Computed values

At the HSE06 level, interstitial F in monoclinic HfO2 (space group P21/c) (net spin 1 μB at charge 0 and 0 μB at charge -1, in a metastable form at charge 0) (remark: the host also self-traps holes; such energies were too low in their lab check) shows a vertical photoionization energy (hole release from charge 0) of 2.90 eV.